crystal & system & functional & remark & result \\
\hline
the gas-phase dissociative ionization e⁻ + hfac → CF3CCHC(O)CF3⁺ (rearranged) + O + 2 e⁻ & parent molecule: the neutral radical of the hexafluoroacetylacetonato ligand & PBE0-D3(BJ)//ωB97X-D3(BJ) & not checked against measurements & thermochemical threshold at 0 K 13.73 eV \\
clean Si(100) surface with the p(2×2) buckled-dimer reconstruction & one impact of a neutral 75 eV Ar atom, normal impact on a slab at 0 K, aimed 0.1 Å away from the topmost Si, with a top Si atom 0.10 Å off the incident axis and another Si, 1.4 Å deep, 1.82 Å off it, signed depth from the topmost host atom, negative outward & r2SCAN molecular dynamics & one trajectory, not a mean & distance from the impinging particle to its closest neighbor after 0.7 fs of simulation time 3.78 Å; distance from the impinging particle to its closest neighbor after 4.1 fs of simulation time 3.13 Å; distance from the impinging particle to its closest neighbor after 7.5 fs of simulation time 2.48 Å; distance from the impinging particle to its closest neighbor after 11 fs of simulation time 1.85 Å; distance from the impinging particle to its closest neighbor after 14.7 fs of simulation time 1.31 Å; distance from the impinging particle to its closest neighbor after 16.4 fs of simulation time 1.25 Å \\
low-density amorphous InGaZnO4 (5.53 g/cm³) & O atom (neighbours Ga at 1.85 Å (which has 4 O), Zn at 1.94 Å (5 O), In at 2.13 Å (6 O)), quenched structure 1, no defects, broadening of 1 eV, energy axis shifted so the ZnO peak matches experiment & r2SCAN with a full core hole & not checked against measurements; a learned potential made the glass & O K-edge XANES peak height (absolute cross section, peak 1 of 2) 0.89 Mb; O K-edge XAS intensity at the top of peak 2 of 2 (as a cross section) 0.86 Mb \\
first TS on the Y–O cleavage pathway for attack of HF together with H3O⁺ on the Y2O3 model cluster YF2(H2O)-OY(OH)2(H2O) in water & 3 further explicit waters, etchant at 1 mol/L, its parts already together, a path on which the metal first binds the new group; at this point: Y-F forms & B3LYP-D4/C-PCM & - & Y-O bond distance (bond to the leaving group) 2.302 Å; imaginary frequency magnitude 106 1/cm; forming Y–F bond distance 2.914 Å; angle between the forming bond and the leaving-group bond 77 degrees \\